Computed values

NiIr2Si2 in P-3m1 by DFT (PBEsol) (remark: without LO-TO splitting) → maximum zone-center phonon frequency (no LO-TO splitting) 383 cm-1
Co2AgAl in P4/mmm by MACE-MPA-0 (machine-learned potential) (remark: without LO-TO splitting) → maximum zone-center phonon frequency (no LO-TO splitting) 275 cm-1